Calculated properties

formula & symmetry & case & method & remark & result \\
\hline
Sc6RuCo & #139 & - & r2SCAN meta-GGA & - & magnetic moment per atom 0.4 μB/atom \\
SrAl & #63 & Sn substitutional on Al (4-fold site), substitution level 1/16 & SCAN+rVV10 & doubtful: it includes the strain energy of another functional's geometry & ΔE_sub -0.9 eV \\
Sr4SnP & P4/mmm & (101) surface, 17.4 Å film & HSE12 & - & theoretical energy band gap 0.0 eV \\
Ti6C5(110) slab & #12 & 4.4 Å thick film & r2SCAN meta-GGA & - & surface energy σ 3.0 J/m^2 \\